Computed values

| compound | case | method | remark | ZPE-uncorrected reaction energy (electronic energies only) [eV] | thermodynamic driving force as ΔG of reaction at 200 °C, each gas at 1 bar [eV] | thermodynamic driving force as ΔG of reaction at 300 °C, each gas at 1 bar [eV] | thermodynamic driving force as ΔG of reaction at 400 °C, each gas at 1 bar [eV] |
|---|---|---|---|---|---|---|---|
| reaction Rh(CH2CHCH2)3(g) + 3/2 H2(g) → Rh(s) + 3 CH3CHCH2(g) | - | r2SCAN+rVV10//rev-vdW-DF2 | this method missed its lab check, putting depositions too far uphill | -1.99 | -2.63 | -2.81 | -2.98 |
| reaction MoBr4(g) + CH3OH(g) → Mo(s) + CO(g) + 4 HBr(g) | - | RPBE//rev-vdW-DF2 | this method missed its lab check, putting depositions too far uphill | 2.47 | 0.20 | -0.17 | -0.54 |
| deposition reaction IrH(PF$_{3}$)$_{4}$ + 2 O$_{2}$ → Ir + 4 POF$_{3}$ + 1/2 H$_{2}$ (solid Ir, all other species gaseous) | - | r2SCAN+rVV10//rev-vdW-DF2 | this method missed its lab check, putting depositions too far uphill | -9.47 | -10.30 | -10.46 | -10.61 |
| reaction Ru(Me-amd)2(CO)2(g) + 2 Al(CH3)3(g) → Ru(s) + 2 Al(Me-amd)(CH3)2(g) + C2H6(g) + 2 CO(g) | Me-amd: N,N'-dimethylacetamidinate | r2SCAN+rVV10//rev-vdW-DF2 | this method missed its lab check, putting depositions too far uphill | -1.83 | -2.99 | -3.23 | -3.46 |